Calculated properties

HCN on Al-terminated NiAl(100) by detailed balance with unit sticking on optB88-vdW//rev-vdW-DF2 (remark: the same calculation in rev-vdW-DF2 missed its lab check on binding energies) -> log₁₀ of the desorption rate coefficient in s⁻¹ at 200 °C -9.2, log₁₀ of the desorption rate coefficient in s⁻¹ at 300 °C -4.6, log₁₀ of the desorption rate coefficient in s⁻¹ at 400 °C -1.4
CH3CCH adsorbed on Al/Cu-terminated θ-CuAl2(101) by detailed balance with unit sticking on RPBE//rev-vdW-DF2 (remark: the same calculation in rev-vdW-DF2 missed its lab check on binding energies) -> log₁₀ of the desorption rate coefficient in s⁻¹ at 200 °C 5.0, log₁₀ of the desorption rate coefficient in s⁻¹ at 300 °C 7.2, log₁₀ of the desorption rate coefficient in s⁻¹ at 400 °C 8.6
SiF3CH3–NiSi(010) adsorption system (nickel/silicon surface termination, Miller indices in the b < a < c setting) by detailed balance with unit sticking on rev-vdW-DF2 (remark: this method missed its lab check on binding energies) -> log₁₀ of the desorption rate coefficient in s⁻¹ at 200 °C 13.0, log₁₀ of the desorption rate coefficient in s⁻¹ at 300 °C 13.4, log₁₀ of the desorption rate coefficient in s⁻¹ at 400 °C 13.5
CF3CHO adsorbed on Rh(100) by detailed balance with unit sticking on r²SCAN+rVV10//rev-vdW-DF2 (remark: the same calculation in rev-vdW-DF2 missed its lab check on binding energies) -> log₁₀ of the desorption rate coefficient in s⁻¹ at 200 °C -2.1, log₁₀ of the desorption rate coefficient in s⁻¹ at 300 °C 1.4, log₁₀ of the desorption rate coefficient in s⁻¹ at 400 °C 3.8
Al(N(CH3)2)2Cl adsorbed on Al/Ru-terminated RuAl(110) by detailed balance with unit sticking on RPBE//rev-vdW-DF2 (remark: the same calculation in rev-vdW-DF2 missed its lab check on binding energies) -> log₁₀ of the desorption rate coefficient in s⁻¹ at 200 °C 8.4, log₁₀ of the desorption rate coefficient in s⁻¹ at 300 °C 10.3, log₁₀ of the desorption rate coefficient in s⁻¹ at 400 °C 11.7
SiCl3F/HfSi(210) (Si termination, lattice parameters b < c < a) by detailed balance with unit sticking on optB88-vdW//rev-vdW-DF2 (remark: the same calculation in rev-vdW-DF2 missed its lab check on binding energies) -> log₁₀ of the desorption rate coefficient in s⁻¹ at 200 °C 9.5, log₁₀ of the desorption rate coefficient in s⁻¹ at 300 °C 10.6, log₁₀ of the desorption rate coefficient in s⁻¹ at 400 °C 11.4
HCl on Al-terminated D0₂₃-ZrAl3(110) by detailed balance with unit sticking on optB88-vdW//rev-vdW-DF2 (remark: the same calculation in rev-vdW-DF2 missed its lab check on binding energies) -> log₁₀ of the desorption rate coefficient in s⁻¹ at 200 °C 11.0, log₁₀ of the desorption rate coefficient in s⁻¹ at 300 °C 11.4, log₁₀ of the desorption rate coefficient in s⁻¹ at 400 °C 11.6
BH2N(C(CH3)(NCH3))(CH3) adsorbed on Ni(111) by detailed balance with unit sticking on r²SCAN+rVV10//rev-vdW-DF2 (remark: the same calculation in rev-vdW-DF2 missed its lab check on binding energies; a lower, chelated state may have been missed) -> log₁₀ of the desorption rate coefficient in s⁻¹ at 400 °C -1.5
NO on Al-terminated Ni2Al3(10-11) by detailed balance with unit sticking on r²SCAN+rVV10//rev-vdW-DF2 (remark: the same calculation in rev-vdW-DF2 missed its lab check on binding energies) -> log₁₀ of the desorption rate coefficient in s⁻¹ at 200 °C -29.0, log₁₀ of the desorption rate coefficient in s⁻¹ at 300 °C -20.9, log₁₀ of the desorption rate coefficient in s⁻¹ at 400 °C -15.3
H2 on the (001) face of Al/Cu-terminated η2-CuAl in the b < c < a setting by detailed balance with unit sticking on rev-vdW-DF2 (remark: this method missed its lab check on binding energies) -> log₁₀ of the desorption rate coefficient in s⁻¹ at 200 °C 12.0, log₁₀ of the desorption rate coefficient in s⁻¹ at 300 °C 12.0, log₁₀ of the desorption rate coefficient in s⁻¹ at 400 °C 11.9
SiF2I2 on the Si/Ti-terminated (0001) surface of Ti5Si3 by detailed balance with unit sticking on r²SCAN+rVV10//rev-vdW-DF2 (remark: the same calculation in rev-vdW-DF2 missed its lab check on binding energies; run without spin, with rev-vdW-DF2's change with spin added; the program warned about an electronic state; an adsorbate has partly split) -> log₁₀ of the desorption rate coefficient in s⁻¹ at 200 °C -11.1, log₁₀ of the desorption rate coefficient in s⁻¹ at 300 °C -6.2, log₁₀ of the desorption rate coefficient in s⁻¹ at 400 °C -2.8
CH4 on a ScSi(010) surface terminated by both Sc and Si atoms (indexed with c < a < b) by detailed balance with unit sticking on r²SCAN+rVV10//rev-vdW-DF2 (remark: the same calculation in rev-vdW-DF2 missed its lab check on binding energies) -> log₁₀ of the desorption rate coefficient in s⁻¹ at 200 °C 10.8, log₁₀ of the desorption rate coefficient in s⁻¹ at 300 °C 11.1, log₁₀ of the desorption rate coefficient in s⁻¹ at 400 °C 11.4
MoO2I2 adsorbed on Mo/Si-terminated tetragonal MoSi2(110) by detailed balance with unit sticking on RPBE//rev-vdW-DF2 (remark: the same calculation in rev-vdW-DF2 missed its lab check on binding energies) -> log₁₀ of the desorption rate coefficient in s⁻¹ at 200 °C -7.5, log₁₀ of the desorption rate coefficient in s⁻¹ at 300 °C -3.0, log₁₀ of the desorption rate coefficient in s⁻¹ at 400 °C 0.0
Al(acac)(CH3)2 adsorbed on Pt(111), acac: acetylacetonate by detailed balance with unit sticking on optB88-vdW//rev-vdW-DF2 (remark: the same calculation in rev-vdW-DF2 missed its lab check on binding energies; a bond is so stretched that an adsorbate may be little more than its pieces; some starts fell apart, so it may be short-lived) -> log₁₀ of the desorption rate coefficient in s⁻¹ at 200 °C 2.1, log₁₀ of the desorption rate coefficient in s⁻¹ at 300 °C 5.2, log₁₀ of the desorption rate coefficient in s⁻¹ at 400 °C 7.4
IrO2 adsorbate on Ir(100) by detailed balance with unit sticking on r²SCAN+rVV10//rev-vdW-DF2 (remark: the same calculation in rev-vdW-DF2 missed its lab check on binding energies) -> log₁₀ of the desorption rate coefficient in s⁻¹ at 200 °C -39.4, log₁₀ of the desorption rate coefficient in s⁻¹ at 300 °C -29.4, log₁₀ of the desorption rate coefficient in s⁻¹ at 400 °C -22.4
Al(C2H5)2Cl adsorbed on Al/Co-terminated CoAl(110) by detailed balance with unit sticking on rev-vdW-DF2 (remark: this method missed its lab check on binding energies) -> log₁₀ of the desorption rate coefficient in s⁻¹ at 200 °C -0.8, log₁₀ of the desorption rate coefficient in s⁻¹ at 300 °C 2.4